First-principles data

monoclinic Cu$_{3}$Zn$_{3}$As$_{4}$O$_{16}$ (space group P2$_{1}$/c) by r2SCAN => distance to the next valence band of its spin 0.00 eV